Simulation summary

With r²SCAN, we obtain for AgCuGa [P4/nmm, No. 129] an ε_2 at 0.5 eV excluding the intraband (Drude) term of 50, an ε_2 at 0.75 eV excluding the intraband (Drude) term of 16, an ε_2 at 1 eV excluding the intraband (Drude) term of 17, an ε_2 at 1.25 eV excluding the intraband (Drude) term of 17, an ε_2 at 1.5 eV excluding the intraband (Drude) term of 16 and an ε_2 at 2 eV excluding the intraband (Drude) term of 17.
Calculations on CeCrOS2 [C2/m, No. 12] with r²SCAN yield a color coordinate L* of 61, a color coordinate a* of 1, a b* (CIELAB color) of 2 and a CIELAB chroma C* of 2.
With r²SCAN, we obtain for Ti2Zn3Zr3 [Immm, No. 71] an average Bader volume of Zr of 18.0 Å^3, an average Bader volume of Ti of 15.4 Å^3 and an average Bader volume of Zn of 20.4 Å^3.
With r2SCAN+rVV10, we obtain for Cs2CuNbTe4 [Fddd, No. 70] a principal EFG component V_zz at the Cs site of -2.92 ×10²¹ V/m², a cesium electric field gradient (EFG) asymmetry parameter of 0.42, a magnitude of the Cs quadrupole coupling constant of 0.242 MHz, a frequency of the uppermost Cs NQR line of 0.051 MHz, a principal EFG component V_zz at the Cu site of -1.20 ×10²¹ V/m² and a copper electric field gradient (EFG) asymmetry parameter of 0.21.
With r²SCAN, we obtain for Ag2Pd5Pt2 [P-1, No. 2] a modulus of the Pd atomic spin moment with SO coupling of 0.07 μ_B, a modulus of the Pt atomic spin moment with SO coupling of 0.08 μ_B and a total spin magnetic moment with spin-orbit coupling of 0.48 μB per formula unit.
Calculations on Mn2ScSe6Tl3 [C2/m, No. 12] with r²SCAN yield a modulus of the Mn atomic spin moment with SO coupling of 4.07 μ_B and a total spin magnetic moment with spin-orbit coupling of 8.25 μB per formula unit.
With r²SCAN, we obtain for Ca2Cu4Sn3Ge [P-4m2] a reflection dip wavelength λ_dip of 510 nm and a reflectance at the dip of 36 %.
With r²SCAN, we obtain for Nd6WO12 [R-3] an energy separation ΔE to the next valence band of 0.00 eV.
Calculations on Na3O5Tc [P3121, No. 152] with HSE yield a calculated minimum vertical gap between the valence and conduction bands of 3.06 eV and a bandgap calculated with spin–orbit coupling (SOC) of 3.03 eV.
With r²SCAN, we obtain for AgCa2NZn [P21/m, No. 11] an average Bader volume of Ca of 14.3 Å^3, an average Bader volume of Ag of 36.0 Å^3, an average Bader volume of Zn of 16.5 Å^3 and an average Bader volume of N of 17.7 Å^3.
With r²SCAN, we obtain for Ag6AuSb [P-1] an ε_2 at 0.5 eV excluding the intraband (Drude) term of 66, an ε_2 at 0.75 eV excluding the intraband (Drude) term of 50, an ε_2 at 1 eV excluding the intraband (Drude) term of 34, an ε_2 at 1.25 eV excluding the intraband (Drude) term of 34, an ε_2 at 1.5 eV excluding the intraband (Drude) term of 35 and an ε_2 at 2 eV excluding the intraband (Drude) term of 18.
With r²SCAN, we obtain for CdCe2N2Se2 [P42/nmc, No. 137] a number of 2p electrons per nitrogen atom in filled states of 3.6, a N 2p-band center vs. VBM (occupied states) of -1.99 eV, a number of 4p electrons per selenium atom in filled states of 4.9 and a Se 4p-band center vs. VBM (occupied states) of -2.05 eV.